1. amorphous Hf30.3Si3O66.7: r2SCAN+rVV10 (remark: a learned potential made the glass) density 8.772 g/cm³, Young's modulus 152.055 GPa, mean coordination of the cations 6.121, mean bond length 2.075 Å, formation energy -3.656 eV/atom
2. amorphous GeTe (atomic ratio Ge:Te = 37:63): r2SCAN+rVV10 (remark: a learned potential made the glass) density 5.430 g/cm³, Young's modulus 23.364 GPa, mean coordination 2.810, mean bond length 2.702 Å, formation energy 0.059 eV/atom
3. amorphous Si13.2Hf12.5La9.1O65.2: r2SCAN+rVV10 (remark: a learned potential made the glass) density 5.89 g/cm³
4. amorphous GeSbTeSe (atomic ratio Ge:Sb:Te:Se = 12:19:28:41): r2SCAN+rVV10 (remark: a learned potential made the glass) density 5.10 g/cm³
5. amorphous CoAlGaZr (atomic ratio Co:Al:Ga:Zr = 56:19:14:11): r²SCAN (remark: a learned potential made the glass) density 7.28 g/cm³
6. glassy zirconium barium titanium oxide (Ba/(Zr+Ba+Ti) = 0.28, Ti/(Zr+Ba+Ti) = 0.21): r2SCAN+rVV10 (remark: a learned potential made the glass) density 5.06 g/cm³
7. amorphous FeCoB (atomic ratio Fe:Co:B = 78:9:13): r²SCAN (remark: a learned potential made the glass; some cells are partly ordered) density 7.54 g/cm³
8. amorphous Zr74Hf20Si6 oxide: r2SCAN+rVV10 (remark: a learned potential made the glass) density 6.13 g/cm³
9. amorphous Si66Sr21Ge13 oxide: r2SCAN+rVV10 (remark: a learned potential made the glass) density 3.094 g/cm³, Young's modulus 61.081 GPa, mean coordination of the cations 4.575, mean bond length 1.939 Å, formation energy -2.886 eV/atom
10. amorphous Mg7Zn3: r²SCAN (remark: a learned potential made the glass; some cells are partly ordered) density 3.06 g/cm³
11. amorphous WAlCoMo (atomic ratio W:Al:Co:Mo = 57:18:13:12): r²SCAN (remark: a learned potential made the glass) density 14.073 g/cm³, mean coordination 12.562, mean bond length 2.796 Å, formation energy 0.244 eV/atom
12. amorphous Ta17.1Zr13.4O69.5: r2SCAN+rVV10 (remark: a learned potential made the glass) density 7.058 g/cm³, Young's modulus 113.330 GPa, mean coordination of the cations 6.169, mean bond length 2.052 Å, formation energy -3.290 eV/atom